[SCAN] BaCaAl4Se4Te4 (space group C222): median optical transition energy = 5.460 eV
[TASK] PbTe (space group P63/mmc), uniaxially strained by -2% along [0001]: median optical transition energy = 3.393 eV
[GGA-PBEsol] BaLu2PdO5 (space group P4/mbm): median optical transition energy = 7.111 eV
[r²SCAN] c-BN, +2.4% [110]/[001] shear strain: median optical transition energy = 13.05 eV, E(ε) − E(0) = 4.937 meV/atom, shearing stress (τ) = 11.18 GPa